{"compound": "Be5Sc", "space_group": "P6/mmm", "system": "-1.5% biaxial strain in the (0001) plane, other dimensions held", "method": "PBEsol", "density of states within about 0.2 eV of the Fermi level [states/eV per atom]": 0.284}
{"compound": "TiSnTe4", "space_group": "P-3m1, no. 164", "method": "LDA (VWN)", "density of states within about 0.2 eV of the Fermi level [states/eV per atom]": 0.551}
{"compound": "AlTaTiC", "space_group": "P-3m1, no. 164", "system": "+1.5% biaxial strain in the (0001) plane", "method": "rev-vdW-DF2", "density of states within about 0.2 eV of the Fermi level [states/eV per atom]": 0.286}
{"compound": "delta′-NbN", "space_group": "P63/mmc, no. 194", "system": "+3% uniaxial strain along [0001]", "method": "PBEsol", "density of states within about 0.2 eV of the Fermi level [states/eV per atom]": 0.194, "mean Fermi velocity [10⁵ m/s]": 4.161, "energy relative to the unstrained cell [meV/atom]": 16.15, "uniaxial stress, positive in tension [GPa]": 16.81}
{"compound": "CuCdAuLa", "space_group": "F-43m, no. 216", "system": "at 2 GPa", "method": "PBE", "density of states within about 0.2 eV of the Fermi level [states/eV per atom]": 0.870, "mean Fermi velocity [10⁵ m/s]": 4.574}
{"compound": "NbRuO4", "space_group": "Cmmm, no. 65", "system": "+2.4% biaxial strain in the (001) plane", "method": "r2SCAN", "density of states within about 0.2 eV of the Fermi level [states/eV per atom]": 0.354, "spin polarisation near the Fermi level [%]": -68.88, "largest spin moment on one atom [μB]": 1.034}
{"compound": "NbSiC2", "space_group": "P63mc", "method": "WC", "density of states within about 0.2 eV of the Fermi level [states/eV per atom]": 0.415}
{"compound": "Pd3PtSi4", "space_group": "Pm, no. 6", "system": "on the lattice of PtNi3Si4", "method": "PBE", "density of states within about 0.2 eV of the Fermi level [states/eV per atom]": 0.227}
{"compound": "Bi2Zn3Pt3", "space_group": "Pmm2, no. 25", "method": "r2SCAN", "density of states within about 0.2 eV of the Fermi level [states/eV per atom]": 0.366}
{"compound": "L10 ZnPt", "method": "PBE", "density of states within about 0.2 eV of the Fermi level [states/eV per atom]": 0.228, "shear modulus (Hill average) [GPa]": 64.17, "Young's modulus (Hill average) [GPa]": 171.6, "elastic constant C11 [GPa]": 291.0, "elastic constant C12 [GPa]": 96.90, "elastic constant C13 [GPa]": 149.3}
{"compound": "TiLiC2O6", "space_group": "R32, no. 155", "method": "PBE", "density of states within about 0.2 eV of the Fermi level [states/eV per atom]": 0.340, "spin polarisation near the Fermi level [%]": 100, "largest spin moment on one atom [μB]": 0.840}
{"compound": "Zn2AgCd", "space_group": "Fm-3m, no. 225", "method": "PBEsol", "density of states within about 0.2 eV of the Fermi level [states/eV per atom]": 0.178, "mean Fermi velocity [10⁵ m/s]": 15.77}
{"compound": "Ni4N", "space_group": "Pm-3m", "system": "+1% biaxial strain in the (110) plane", "method": "r2SCAN", "density of states within about 0.2 eV of the Fermi level [states/eV per atom]": 1.286, "spin polarisation near the Fermi level [%]": -65.70, "largest spin moment on one atom [μB]": 0.771}
{"compound": "IrRu2", "space_group": "P-3m1, no. 164", "method": "PW91", "density of states within about 0.2 eV of the Fermi level [states/eV per atom]": 0.968, "mean Fermi velocity [10⁵ m/s]": 5.839}
{"compound": "CoSi2", "space_group": "P-3m1", "system": "at 4 GPa", "method": "PBE", "density of states within about 0.2 eV of the Fermi level [states/eV per atom]": 0.577, "mean Fermi velocity [10⁵ m/s]": 4.205}
{"compound": "PtTe", "space_group": "R-3m", "system": "-3.6% biaxial strain in the (10-10) plane", "method": "r2SCAN+D3(BJ)", "density of states within about 0.2 eV of the Fermi level [states/eV per atom]": 0.450, "mean Fermi velocity [10⁵ m/s]": 8.487, "energy relative to the unstrained cell [meV/atom]": 18.56, "mean in-plane stress, positive in tension [GPa]": -3.628}
{"compound": "LaTiO2S", "space_group": "P4/mmm", "method": "LDA", "density of states within about 0.2 eV of the Fermi level [states/eV per atom]": 0.397}
{"compound": "ordered Sn0.5Ge0.5", "space_group": "F-43m, no. 216", "method": "PW91", "remark": "doubtful", "density of states within about 0.2 eV of the Fermi level [states/eV per atom]": 0.060}
{"compound": "ZrTi2Hf2N5", "space_group": "R3m", "method": "r2SCAN", "density of states within about 0.2 eV of the Fermi level [states/eV per atom]": 0.343}
{"compound": "PtRuBe2", "space_group": "P4/mmm, no. 123", "system": "+2.4% shear strain between [100] and [001]", "method": "r2SCAN+rVV10", "density of states within about 0.2 eV of the Fermi level [states/eV per atom]": 0.572, "mean Fermi velocity [10⁵ m/s]": 5.161}
{"compound": "TlAgLu2", "space_group": "Fm-3m, no. 225", "system": "at 6 GPa", "method": "optB88-vdW", "density of states within about 0.2 eV of the Fermi level [states/eV per atom]": 0.784, "mean Fermi velocity [10⁵ m/s]": 2.604}
{"compound": "Re2Co4TlGa", "space_group": "R-3m", "method": "r2SCAN", "remark": "not the ground state", "density of states within about 0.2 eV of the Fermi level [states/eV per atom]": 0.927, "spin polarisation near the Fermi level [%]": 38.29, "largest spin moment on one atom [μB]": 1.469}
{"compound": "Sn2CdSeTe2", "space_group": "P3m1", "method": "AM05", "remark": "doubtful", "density of states within about 0.2 eV of the Fermi level [states/eV per atom]": 0.069}
{"compound": "RbLaTiNbO6", "space_group": "F-43m", "system": "on the lattice of KLaTiNbO6", "method": "r2SCAN", "density of states within about 0.2 eV of the Fermi level [states/eV per atom]": 0.209}
{"compound": "TaN", "space_group": "P63mc", "method": "MS2", "density of states within about 0.2 eV of the Fermi level [states/eV per atom]": 0.171}
{"compound": "TaRuCoAl", "space_group": "P4mm", "system": "+1.5% biaxial strain in the (001) plane", "method": "r2SCAN", "density of states within about 0.2 eV of the Fermi level [states/eV per atom]": 0.456, "mean Fermi velocity [10⁵ m/s]": 3.443, "energy relative to the unstrained cell [meV/atom]": 8.414, "mean in-plane stress, positive in tension [GPa]": 6.590}
{"compound": "ReTiS4", "space_group": "P-6m2, no. 187", "system": "on the lattice of WReS4", "method": "PBE", "density of states within about 0.2 eV of the Fermi level [states/eV per atom]": 0.683, "spin polarisation near the Fermi level [%]": 31.86, "largest spin moment on one atom [μB]": 0.481}
{"compound": "ScCsBr2Cl", "space_group": "P4/mmm, no. 123", "system": "+2.25% biaxial strain in the (110) plane", "method": "rev-vdW-DF2", "density of states within about 0.2 eV of the Fermi level [states/eV per atom]": 0.614, "energy relative to the unstrained cell [meV/atom]": 4.861, "mean in-plane stress, positive in tension [GPa]": 1.252}
{"compound": "Ag6AuPd", "space_group": "P4/mmm, no. 123", "system": "-2.4% biaxial strain in the (001) plane", "method": "LAK", "density of states within about 0.2 eV of the Fermi level [states/eV per atom]": 0.230}
{"compound": "Mo2ReS3Se3", "system": "sheet", "method": "r2SCAN", "remark": "doubtful: the average over energy may be far from the value at the Fermi level itself, and can even change the other way", "density of states within about 0.2 eV of the Fermi level [states/eV per atom]": 0.466}
{"compound": "rock-salt PaN", "method": "PBEsol", "density of states within about 0.2 eV of the Fermi level [states/eV per atom]": 0.627, "shear modulus (Hill average) [GPa]": 95.43, "Young's modulus (Hill average) [GPa]": 252.9, "elastic constant C11 [GPa]": 465.9, "elastic constant C12 [GPa]": 128.7, "elastic constant C44 [GPa]": 63.94}
{"compound": "Pd4Pt", "space_group": "R-3m, no. 166", "system": "+2% uniaxial strain along [0001]", "method": "r2SCAN", "density of states within about 0.2 eV of the Fermi level [states/eV per atom]": 1.844}